Calculated properties

Calculations on Rh1 Sr2 in Pnma with r²SCAN yield a DOS at the Fermi level of 0.59 per eV per atom.

With r²SCAN, we obtain for Ga4 Pt2 Zr3 in C2/m a DOS at the Fermi level of 0.36 per eV per atom.

With r²SCAN, we obtain for Ga1 Mg1 Pt2 in I4/mmm a DOS at the Fermi level of 0.20 per eV per atom.

With r²SCAN, we obtain for ordered TiGe₀.₂₅Si₁.₇₅ in P1̄ a DOS at the Fermi level of 0.23 per eV per atom.

With r²SCAN, we obtain for Cu11In9 in P2/m a DOS at the Fermi level of 0.22 per eV per atom.

With r²SCAN, we obtain for As1 C2 V3 in P6₃/mmc a DOS at the Fermi level of 0.65 per eV per atom.

With r²SCAN, we obtain for Ag8Zn2Ga in C2/m a DOS at the Fermi level of 0.26 per eV per atom.

Calculations on Y8Bi3AsTe4 in R-3m with r2SCAN+rVV10 yield a DOS at the Fermi level of 0.43 per eV per atom.

Calculations on Ir2 Nb3 Pd1 in P4/mmm with r²SCAN yield a DOS at the Fermi level of 0.79 per eV per atom.

With r²SCAN, we obtain for Al1 Ir1 Ni1 Ta1 in F4̄3m a DOS at the Fermi level of 0.62 per eV per atom.

Calculations on Bi2 Hf1 in Pnnm with r2SCAN+rVV10 yield a DOS at the Fermi level of 0.22 per eV per atom.

With r²SCAN, we obtain for Ba1 Pd1 Sn2 in R3̄m a DOS at the Fermi level of 0.36 per eV per atom.